First-principles data

α-rhombohedral elemental boron, +1.5% [112̄0] uniaxial strain by DFT (r2SCAN) => strain energy 2.036 meV atom⁻¹, applied uniaxial stress (σ > 0 for tension) 5.824 GPa
GaAl3As2Sb2 [P3m1], +3.38% shear strain between [0001] and [11-20] by MS1 (remark: doubtful: the cell may not be fully relaxed) => strain energy 2.855 meV atom⁻¹, shearing stress (τ) 0.962 GPa
thortveitite-type indium pyrosilicate, -2.4% [010] uniaxial strain by PET-OMAD-S (machine-learned potential) => strain energy 2.708 meV atom⁻¹, applied uniaxial stress (σ > 0 for tension) -3.002 GPa
AgSeO3 [P21/m], +4.5% biaxial strain in the (001) plane, other dimensions held by MACE-MPA-0 (machine-learned potential) => strain energy 18.25 meV atom⁻¹, average in-plane stress (tensile positive) 3.965 GPa
SiO2 [Ibam], -1.2% uniaxial strain along [100] by DFT (PBEsol) => strain energy 0.217 meV atom⁻¹, applied uniaxial stress (σ > 0 for tension) -0.447 GPa
fcc Ir [Fm-3m], -0.8% uniaxial strain along [110] by MEAM (force field) => strain energy 1.704 meV atom⁻¹, applied uniaxial stress (σ > 0 for tension) -4.882 GPa
rhombohedral LaAlO3 [R-3c], +1.6% biaxial strain in the (10-10) plane by PET-MAD-S 1.6 (machine-learned potential) => strain energy 6.226 meV atom⁻¹, average in-plane stress (tensile positive) 5.783 GPa
ordered Ba₀.₈Ca₀.₂Te [#139], +2.4% biaxial strain parallel to (110) by PET-OMat-S (machine-learned potential) => strain energy 10.29 meV atom⁻¹, average in-plane stress (tensile positive) 1.514 GPa
Si₃C₂ [#8], +0.8% biaxial strain parallel to (001) by PET-OMAD-S (machine-learned potential) => strain energy 1.182 meV atom⁻¹, average in-plane stress (tensile positive) 2.054 GPa
PbO2 [I41/amd], -3% biaxial strain in the (100) plane by DFT (r2SCAN) => strain energy 20.61 meV atom⁻¹, average in-plane stress (tensile positive) -7.301 GPa
In₂GaP₃ [#156], -2.25% biaxial strain parallel to (0001) by PET-OMat-S (machine-learned potential) => strain energy 10.95 meV atom⁻¹, average in-plane stress (tensile positive) -3.269 GPa
boron trisulfide (B₂S₃) [#36], uniaxially strained by +1% along [100], zero transverse strain by SevenNet-0 (machine-learned potential) => strain energy 0.520 meV atom⁻¹, applied uniaxial stress (σ > 0 for tension) 1.084 GPa
fluorite calcium difluoride, -2% [110] uniaxial strain by r2SCAN+D4 => strain energy 1.787 meV atom⁻¹, applied uniaxial stress (σ > 0 for tension) -2.145 GPa
MgHg2S3 [Cc], +3.6% uniaxial strain along [010] by r2SCAN+rVV10 => strain energy 4.267 meV atom⁻¹, applied uniaxial stress (σ > 0 for tension) 1.567 GPa
MgZn₂O₃ [#119], -2.25% biaxial strain in (110), no Poisson relaxation by DFT (PBEsol) => strain energy 11.71 meV atom⁻¹, average in-plane stress (tensile positive) -7.040 GPa
indium(II) selenide (InSe) [#12], -4.5% [001] uniaxial strain by rVV10 (remark: doubtful: it relaxed to a cell whose proportions differ from the given one's by over 8%) => strain energy 2.196 meV atom⁻¹, applied uniaxial stress (σ > 0 for tension) -0.582 GPa